| Crystal | Space group | Case | Theory | Remark | Result |
|---|---|---|---|---|---|
| CaAg5Si | P4/mmm | - | SCAN | doubtful: it includes the strain energy of another functional's geometry | formation energy 0.0 eV atom⁻¹ |
| InSbS3 | Cmc21 | - | PET-OMat-S+D3(BJ) (machine-learned potential) | doubtful: the cell is unstable against strain in DFT | compression modulus 36 GPa |
| ordered ZnS0.25Se0.75 | P3m1 | at p = 1.5 GPa | HSE | - | computed E_gap 2.5 eV |
| CsKH2Br4 | I422 | - | OFR2 | - | V/N 30 Å^3/atom |
| Co2HfGa | P4/mmm | +1.5% biaxial strain in the (001) plane | MACE-MPA-0 (machine-learned potential) | - | E_strain 3.415 meV atom⁻¹; average in-plane normal stress (+ tensile, − compressive) 2.641 GPa |
| CaGeF6 | R-3 | - | GGA-PBEsol | - | formation energy -3.1 eV atom⁻¹ |
| HfTiZnGa | I-4m2 | - | r²SCAN | - | V/N 17 Å^3/atom |
| NiCuTe | F-43m | (001)-plane biaxial strain: -3% | HISS+SOC | - | lowest optical-branch frequency at the BZ center (negative for an imaginary mode) 107.8 cm^-1 |
| MoPt3 | Pmmn | +1.6% biaxial strain in the (100) plane, other dimensions held | MEAM (force field) | - | E_strain 12.55 meV atom⁻¹; average in-plane normal stress (+ tensile, − compressive) 7.899 GPa |
| TiRuFeGe | F-43m | [001] axis strained by +3%, remaining dimensions unchanged | PET-OMat-S (machine-learned potential) | without LO-TO splitting | highest phonon wavenumber at q = 0 (without LO–TO splitting) 253 cm^-1 |
| ScMoN3 | Ama2 | +3% biaxial strain in the (100) plane | MACE-MPA-0 (machine-learned potential) | - | V/N 14 Å^3/atom |
| Li3YSc2S3Te3 | P31m | -0.8% biaxial strain in the (10-10) plane | HSE | - | unit-cell parameter c 6.835 angstrom; ρ 3.851 g/cm³; average nearest-neighbour interatomic distance 2.515 angstrom; distance from sulfur to the closest atom in its first coordination shell 2.365 angstrom; first-shell S bond distance (max.) 2.720 angstrom; out-of-plane strain ε_⊥ for the (10-10) orientation 0.492 % |
| Fe2CoPd | Cmmm | - | MS0 | - | V/N 13 Å^3/atom |
| LaRhGe3 | I4mm | - | r²SCAN | - | lowest optical-branch frequency at the BZ center (negative for an imaginary mode) 99.37 cm^-1 |
| YFe2Ge2 | I4/mmm | - | rMS-RPBEl | doubtful: it relaxed to a cell whose proportions differ from the given one's by over 8% | net magnetic moment μ 1.0 μB/atom |
| In4Al2AsPSb4 | C2 | - | HSE | - | P–neighbour distance averaged over the 4 closest atoms 2.540 angstrom; As–neighbour distance averaged over the 4 closest atoms 2.624 angstrom |